DFT results

LC-ωPBE-D3(BJ)/SMD//B3LYP-D4 run on aqueous oxidation of the Si-Si bond of SiF3-SiH2PH2 (a cluster model of phosphorus-doped silicon) by peracetic acid, stepwise oxidation mechanism, 3 additional explicit waters, etchant concentration 1 mol/L (remark: this method missed its lab check) finished: G(reactant complex) − G(separated reactants) at 25 °C = 28.8 kJ/mol, ΔG at 25 °C from the separated reactants to the first transition state (Si–O bond formation with hydrogen transfer) = 29.4 kJ/mol, relative Gibbs energy of the intermediate adduct (25 °C, separated reactants taken as zero) = 24.1 kJ/mol, ΔG_TS2 relative to the separated reactants, 2 Si-O bond formations with Si-Si and O-O scission, 25 °C = 66.9 kJ/mol, G(product complex) − G(separated reactants) at 25 °C = -511.6 kJ/mol